DFT results

* RbSc2Cl7 [Cmmm]: DFT (PBEsol) formation energy -2.12 eV/atom
* In<sub>3</sub>GaN<sub>3</sub>Sb [Cm]: hybrid DFT (HSE06) (remark: doubtful: it includes the strain energy of another functional's geometry) formation energy 0.24 eV/atom
* MgCd<sub>3</sub>Pd<sub>6</sub>Si<sub>2</sub> [R3m]: BEEF-vdW formation energy -0.48 eV/atom
* Cu<sub>2</sub>PSe<sub>4</sub> [I-42m]: SevenNet-l3i5 (machine-learned potential) formation energy -0.13 eV/atom
* HfTi5C3N3 [P4mm]: r²SCAN+SOC formation energy -1.49 eV/atom
* Mg<sub>2</sub>CdHgSe<sub>4</sub> [I-4]: PBEsol+D3 formation energy -0.80 eV/atom
* LaSn2Sb [P4/mmm]: rev-vdW-DF2 formation energy -0.65 eV/atom
* Ti5Ir3 [P4/mmm]: MACE-MPA-0 (machine-learned potential) formation energy -0.75 eV/atom
* PtAgCu [I4mm]: DFT (r2SCAN) formation energy -0.05 eV/atom
* Ga2S2Se [I41md]: hybrid DFT (HSE06) formation energy -0.77 eV/atom
* Hf2PdAg3 [P4mm]: hybrid DFT (HSE06) (remark: doubtful: it includes the strain energy of another functional's geometry) formation energy -0.27 eV/atom
* YZr<sub>2</sub>Cu [P4mm]: DFT (LDA) formation energy -0.07 eV/atom
* Ga<sub>5</sub>AsSb<sub>4</sub> [Cm]: DFT (r2SCAN) formation energy -0.26 eV/atom
* Hf4Ga3Si5 [Cm]: vdW-DF3-opt2 formation energy -0.52 eV/atom
* TaNb<sub>2</sub>CN<sub>2</sub> [Amm2]: PET-OMat-S (machine-learned potential) formation energy -0.91 eV/atom
* TaVS<sub>5</sub> [P-1]: DFT (LDA) (remark: doubtful: it includes the strain energy of another functional's geometry) formation energy -0.86 eV/atom
* Hf<sub>3</sub>TaAl<sub>2</sub>C<sub>2</sub> [P3m1]: PET-MAD-S 1.6 (machine-learned potential) formation energy -0.75 eV/atom
* Ba2TiTaO6 [Fm-3m]: BLYP (remark: doubtful: it includes the strain energy of another functional's geometry) formation energy -3.22 eV/atom
* KSc<sub>2</sub>NbO<sub>6</sub> [R3]: OFR2 formation energy -3.07 eV/atom
* Al<sub>2</sub>GaBAs<sub>4</sub> [Pmm2]: PET-OMAD-S (machine-learned potential) formation energy -0.19 eV/atom
* LaZr2NbO8 [I-4]: DFT (r2SCAN) formation energy -3.50 eV/atom
* ScSBr [C2/m]: DFT (LDA) formation energy -1.92 eV/atom
* Al<sub>6</sub>Ge<sub>5</sub> [R-3c]: DFT (LDA) (remark: doubtful: it includes the strain energy of another functional's geometry) formation energy 0.03 eV/atom
* RbNa<sub>2</sub>As [R-3m]: hybrid DFT (HSE06) formation energy -0.39 eV/atom
* K<sub>2</sub>SO<sub>4</sub> [I4/mmm]: hybrid DFT (HSE06) formation energy -0.90 eV/atom; vs measured: K2SO4 (arcanite, Pnma): formation enthalpy -1437.8 kJ/mol (298 K)
* Ga<sub>2</sub>Al<sub>2</sub>AsP<sub>2</sub>Sb [Cmm2]: PET-OMAD-S (machine-learned potential) formation energy -0.32 eV/atom
* LaScC [Pmmn]: DFT (PBEsol) formation energy -0.30 eV/atom
* KGeTaO5 [C2/c]: MACE-MPA-0 (machine-learned potential) formation energy -2.45 eV/atom
* CaSn<sub>4</sub>Se<sub>3</sub>S<sub>2</sub> [Cm]: PET-OMat-S (machine-learned potential) formation energy -0.74 eV/atom
* Rb2Li2ThO4 [C2/m]: DFT (PBEsol) formation energy -2.33 eV/atom
* CaMgRh<sub>2</sub>O<sub>2</sub> [Fmmm]: SevenNet-l3i5 (machine-learned potential) (remark: doubtful: it relaxed to a cell whose proportions differ from the given one's by over 8%) formation energy -1.00 eV/atom
* TaTi<sub>3</sub>C<sub>2</sub> [Pm]: PET-OMat-S (machine-learned potential) formation energy -0.64 eV/atom